DFT results

At the r²SCAN+rVV10 level, a surface Ni atom (bonded to H and 5 Si, and to Ge of the adsorbate; 0.2 Å above the adsorbate-free surface's top heavy atom) beside intact adsorbed GeH4 on pristine NiSi(010) in the Pnma setting with b as the smallest lattice parameter (surface coverage 0.89 nm⁻²) (remark: the thin slab distorts; the surface is metastable, as it has a lower form; partly dissociated, with a bond stretched by over 18%; at best metastable, as a reacted form is lower) shows a d(Ni–H) of 1.55 Å, a shortest Ni–Si bond of 2.35 Å, a d_max(Ni–Si) of 2.66 Å and a d(Ni–Ge_ads) of 2.41 Å.